Simulation summary

- cubic potassium cadmium fluoride (Pm-3m, cubic): PBEsol+D3(BJ) formation energy -2.41 eV per atom
- Sc3SnO2 (P63/mmc, hexagonal): GGA-PBEsol elastic constant C33 222.2 GPa, elastic constant C44 87.78 GPa, Poisson's ratio (Hill average) 0.245, longitudinal speed of sound in a polycrystal 6.597 km/s, transverse speed of sound in a polycrystal 3.834 km/s, elastic Debye temperature 521.3 K
- Pt3Mn4 (R3), at 20 GPa: GGA-PBEsol (remark: not the ground state; doubtful: the cells may be in different spin or electronic states, so their differences needn't come from the stated change) magnetic moment 0.13 μB per atom
- CaPtO3 (P6322, hexagonal): DFT-LDA (remark: doubtful: it includes the strain energy of another functional's geometry) formation energy -1.89 eV per atom
- Te2O2SeS (Pm, monoclinic), biaxially strained by +2% in the (001) plane, cell otherwise fixed: HSE06+BSE median energy of the optical transitions 4.101 eV
- Na4HClBr2 (P2/m, monoclinic): GGA-PBEsol formation energy -1.31 eV per atom
- strontium nitride (Sr3N2) (C2/m, monoclinic): HSE computed band gap 1.60 eV
- Ag2CuAl5 (Cmmm), -2.25% biaxial strain in the (010) plane: EAM (force field) energy relative to the unstrained cell 6.254 meV/atom, mean in-plane stress, positive in tension -2.822 GPa